Calculated properties

CHGNet 0.3.0 (machine-learned potential) gives LiRuF6 (P312) (+2% biaxial strain in the (11-20) plane) a total energy per atom referenced to zero strain of 1.360 meV per atom and an average in-plane stress (tensile positive) of 0.766 GPa.

PET-OMAD-S (machine-learned potential) predicts that HgZn2Te3 (P3m1) (+1.2% shear strain between [1-100] and [11-20]) has a total energy per atom referenced to zero strain of 0.259 meV per atom and a σ_shear of 0.234 GPa.

vdW-DF-C09 gives SnPb2Mg2S5 (R3m, #160) (+1.2% axial strain in the [0001] direction) a total energy per atom referenced to zero strain of 0.740 meV per atom and a uniaxial stress (tension positive) of 0.863 GPa.

SevenNet-0+D3(BJ) (machine-learned potential) gives ScSb2Se2S2Br (C2/m, #12) (+2% axial strain in the [010] direction) a total energy per atom referenced to zero strain of 1.548 meV per atom and a uniaxial stress (tension positive) of 1.055 GPa.